Calculated properties

Formula  Symmetry  Case  Method  Remark  Result  measured
Cr2TiS4  C2/m  (001) surface, 15.8 Å film  r2SCAN+rVV10  doubtful  work function 4.82 eV  -
β-tin Si  I41/amd  neutral Si interstitial, 32-atom cell  PBE  -  DOS within ~0.4 eV of EF 0.367 states/eV per atom  -
WGeSi  Cm  -  MACE-MPA-0 (machine-learned potential)  without LO-TO splitting  highest Γ-point phonon frequency 340 cm-1  -
molybdenum monocarbide (MoC)  F-43m  (110) surface, 14.8 Å film  PBEsol  -  work function 4.99 eV  MoC (phase not stated): work function 3.8 eV